Computed values

## short-circuited Ru(0001)/Pca2_1-Hf$_{0.5}$Zr$_{0.5}$O$_{2}$(111)/Ru(0001) heterostructure, 6 cation planes thick, ordered alloy, hcp Ru strained to fit the film, abrupt single-domain model, polarization counted from cubic fluorite, with Mo in place of all the outermost cations and 1 O added for each outermost cation at its top interface, polarized away from the top interface
RPBE on r2SCAN+rVV10 geometries results
remark: not checked against measurements
top-interface n-type SBH change from its stoichiometric value: 0.65 eV